Calculated properties

According to HSE06 on r²SCAN geometries, an In atom (bonded to 5 O; to 6 O without the defect; 2.30 Å from the defect) at an O vacancy (charge +2; the missing O was bonded to 1 In and 2 Ga; nearest metals In at 2.3 Å, Ga at 2.5 Å, Zn at 2.9 Å, Ga at 3.1 Å and Ga at 3.5 Å) in low-density non-crystalline InGaZnO4 (mass density 5.53 g/cm³) (remark: such values missed their lab check, which had only other elements; a learned potential made the glass) has a C_Q(¹¹⁵In) of 257 MHz.